DFT results

Formula, Symmetry, Case, Method, Remark, Result
tau-manganese aluminum, P4/mmm, -, PBEsol+DMFT, -, largest long-lived d-shell local moment in the paramagnetic state 2.522 μ_B; largest instantaneous d-shell moment m_inst 2.939 μ_B
hexagonal CrCo3, P63/mmc, "(0001) face, 3.9 Å film", PBEsol+DMFT, -, largest long-lived d-shell local moment in the paramagnetic state 0.906 μ_B; largest instantaneous d-shell moment m_inst 2.417 μ_B; quasiparticle mass enhancement 1.889
cubic Mn3Co, Fm-3m, "(110) face, 6.0 Å film", PBEsol+DMFT, -, largest long-lived d-shell local moment in the paramagnetic state 3.818 μ_B; largest instantaneous d-shell moment m_inst 3.903 μ_B
trigonal ordered NiSe0.5S1.5, P-3m1, "two-dimensional crystal, 2 layers", PBEsol+DMFT, -, largest long-lived d-shell local moment in the paramagnetic state 0.075 μ_B; largest instantaneous d-shell moment m_inst 1.111 μ_B; quasiparticle mass enhancement 1.141
CrGaAl2, I4/mmm, "W substituting for Cr, 1 in 8", PBEsol+DMFT, -, largest long-lived d-shell local moment in the paramagnetic state 1.927 μ_B; largest instantaneous d-shell moment m_inst 2.603 μ_B
CuSnO3, R-3, -, PBEsol+DMFT, -, largest long-lived d-shell local moment in the paramagnetic state 0.932 μ_B; largest instantaneous d-shell moment m_inst 0.970 μ_B
Fe3B4, Immm, -, PBEsol+DMFT, -, largest long-lived d-shell local moment in the paramagnetic state 0.911 μ_B; largest instantaneous d-shell moment m_inst 1.878 μ_B
cubic perovskite BaMoO3, Pm-3m, -, PBEsol+DMFT, -, largest long-lived d-shell local moment in the paramagnetic state 0.483 μ_B; largest instantaneous d-shell moment m_inst 1.791 μ_B
Nd2Fe2O3Se2, I4/mmm, -, PBEsol+DMFT, -, largest long-lived d-shell local moment in the paramagnetic state 3.745 μ_B; largest instantaneous d-shell moment m_inst 3.783 μ_B
2H-tungsten diselenide, P63/mmc, "Rh_W, 12.5% Rh", PBEsol+DMFT, -, largest long-lived d-shell local moment in the paramagnetic state 0.119 μ_B; largest instantaneous d-shell moment m_inst 1.287 μ_B
cubic MoAl, Fd-3m, -, PBEsol+DMFT, -, largest long-lived d-shell local moment in the paramagnetic state 0.000 μ_B; largest instantaneous d-shell moment m_inst 1.725 μ_B; quasiparticle mass enhancement 1.089
NiTa2O6, P42/mnm, "Au substituting for Ta, 1 in 8", PBEsol+DMFT, -, largest long-lived d-shell local moment in the paramagnetic state 1.861 μ_B; largest instantaneous d-shell moment m_inst 1.902 μ_B
orthorhombic ZnVAlO4, Imma, "neutral vanadium-on-Al antisite, 28-atom cell", PBEsol+DMFT, -, largest long-lived d-shell local moment in the paramagnetic state 1.942 μ_B; largest instantaneous d-shell moment m_inst 2.151 μ_B
Fe2PdPtTe8, C2/m, -, PBEsol+DMFT, -, largest long-lived d-shell local moment in the paramagnetic state 0.752 μ_B; largest instantaneous d-shell moment m_inst 1.758 μ_B; quasiparticle mass enhancement 1.570
rhombohedral Hg2NiTeO6, R-3, "neutral V_O, 40-atom cell", PBEsol+DMFT, not the ground state, largest long-lived d-shell local moment in the paramagnetic state 1.884 μ_B; largest instantaneous d-shell moment m_inst 1.919 μ_B
orthorhombic barium vanadium sulfide, Cmc21, "(010) face, 5.7 Å film", PBEsol+DMFT, -, largest long-lived d-shell local moment in the paramagnetic state 0.779 μ_B; largest instantaneous d-shell moment m_inst 1.833 μ_B; quasiparticle mass enhancement 1.802
rhombohedral Ti2Pd2Sn, R-3m, "(0001) face, 9.5 Å film", PBEsol+DMFT, -, largest long-lived d-shell local moment in the paramagnetic state 0.376 μ_B; largest instantaneous d-shell moment m_inst 1.692 μ_B; quasiparticle mass enhancement 1.344
tetragonal SrTa2Nb2O6, P4/mmm, "Ti_Ta, 1 in 6", PBEsol+DMFT, -, largest long-lived d-shell local moment in the paramagnetic state 0.167 μ_B; largest instantaneous d-shell moment m_inst 1.544 μ_B
tetragonal NbCoAl, I4mm, "Ti_Nb, 1 in 9", PBEsol+DMFT, -, largest long-lived d-shell local moment in the paramagnetic state 0.411 μ_B; largest instantaneous d-shell moment m_inst 1.747 μ_B
2H-molybdenum disulphide, -, "Er_Mo, 1 in 8", PBEsol+DMFT, -, largest long-lived d-shell local moment in the paramagnetic state 0.385 μ_B; largest instantaneous d-shell moment m_inst 1.776 μ_B
MnTa2S4Se2, P3m1, "V substituting for Ta (site 1 of 2), 1 in 8", PBEsol+DMFT, not the ground state, largest long-lived d-shell local moment in the paramagnetic state 2.674 μ_B; largest instantaneous d-shell moment m_inst 3.045 μ_B
cubic MnCo2Pb, Fm-3m, -, PBEsol+DMFT, -, largest long-lived d-shell local moment in the paramagnetic state 3.667 μ_B; largest instantaneous d-shell moment m_inst 3.795 μ_B
tetragonal NdTiGe, P4/nmm, -, PBEsol+DMFT, -, largest long-lived d-shell local moment in the paramagnetic state 0.351 μ_B; largest instantaneous d-shell moment m_inst 1.654 μ_B; quasiparticle mass enhancement 1.217
tetragonal YMn2Pd9, P4/mmm, "Zn_Mn, 1 in 4", PBEsol+DMFT, not the ground state, largest long-lived d-shell local moment in the paramagnetic state 4.167 μ_B; largest instantaneous d-shell moment m_inst 4.243 μ_B
cubic FeRh2In, Fm-3m, -, PBEsol+DMFT, -, largest long-lived d-shell local moment in the paramagnetic state 3.045 μ_B; largest instantaneous d-shell moment m_inst 3.157 μ_B
SrMg2Rh, Cmcm, "(001) surface, 4.0 Å film", PBEsol+DMFT, -, largest long-lived d-shell local moment in the paramagnetic state 0.024 μ_B; largest instantaneous d-shell moment m_inst 0.829 μ_B; quasiparticle mass enhancement 1.018
triclinic FeVP2O8F2, P-1, -, PBEsol+DMFT, -, largest long-lived d-shell local moment in the paramagnetic state 4.696 μ_B; largest instantaneous d-shell moment m_inst 4.725 μ_B
TiMoCN, P63mc, "neutral N vacancy, 32-atom cell", PBEsol+DMFT, -, largest long-lived d-shell local moment in the paramagnetic state 0.245 μ_B; largest instantaneous d-shell moment m_inst 1.735 μ_B
hexagonal HfWRuC, P-6m2, "neutral C_i, 32-atom cell", PBEsol+DMFT, -, largest long-lived d-shell local moment in the paramagnetic state 0.124 μ_B; largest instantaneous d-shell moment m_inst 1.573 μ_B
Mn4Fe7RhSi4, P-43m, -, PBEsol+DMFT, -, largest long-lived d-shell local moment in the paramagnetic state 2.845 μ_B; largest instantaneous d-shell moment m_inst 3.150 μ_B
BaLaNiBiO6, Cm, -, PBEsol+DMFT, -, largest long-lived d-shell local moment in the paramagnetic state 0.209 μ_B; largest instantaneous d-shell moment m_inst 1.277 μ_B
NiC2O4, P21/c, "Pt substituting for Ni, 1 in 4", PBEsol+DMFT, not the ground state, largest long-lived d-shell local moment in the paramagnetic state 1.894 μ_B; largest instantaneous d-shell moment m_inst 1.924 μ_B